Simulation summary

trigonal ordered Sc0.5Al0.5N (P3m1), +1% biaxial strain in the (11-20) plane by PBEsol -> cell volume per atom 12.4 A^3/atom
Rb2NaAgTiS4 (C222) by r2SCAN -> minimum optical phonon frequency ω_min at the Γ point (imaginary modes negative) 10.51 cm-1, average electronic part of the relative permittivity 3.754, isotropically averaged refractive index n(λ → ∞) 1.938